otherwise H-saturated Si(110), reaction Ga(CH3)3(g) → Ga(CH3)2* + CH3* (dissociative adsorption) at two bonded surface atoms (bare Si and bare Si), 1.25 nm² cell by r²SCAN+rVV10 (remark: the saddle may be that of another motion) → Ga-Si distance at the transition state (a bond that the reaction forms) 2.66 Å, C-Si distance at the transition state (a bond that the reaction forms) 3.01 Å, Ga-C distance at the transition state (a bond that the reaction breaks) 2.02 Å, lower bound on the transition state's imaginary frequency 36 cm-1